First-principles data

r2SCAN predicts that CaGd2O4 [Fd-3m] has a largest phonon frequency in the Brillouin zone of 548 1/cm, a first moment of the normalized phonon density of states of 281 1/cm, a Debye temperature Θ_D based on the mean phonon frequency ⟨ω⟩ of 539 K, a largest gap in the phonon spectrum of 56 1/cm, a vibrational zero-point energy of 52.3 meV atom⁻¹ and a specific heat capacity at constant volume c_V (T = 298 K) of 0.351 J/(g K).